Within MACE-MPA-0 (machine-learned potential), Ga at the C position in 3R β-CuCNS (sublattice concentration 1/8) is found to have a substitutional energy of 1.13 eV. Sn at the Zr position in ZrTi<sub>2</sub>TaN<sub>4</sub> (P2/m) (sublattice concentration 1/4) was studied in HSE06 (remark: doubtful: it includes the strain energy of another functional's geometry), where its substitutional energy equals 6.74 eV. Within r²SCAN, Au at the Zn position in Mg<sub>2</sub>Cu<sub>3</sub>Zn (P6<sub>3</sub>/mmc) (sublattice concentration 1/6) is found to have a substitutional energy of -0.14 eV. In at the Al position in tetragonal Pt<sub>3</sub>Al (P4/mbm) (sublattice concentration 1/8) was studied in MACE-MPA-0 (machine-learned potential), where its substitutional energy equals 1.72 eV.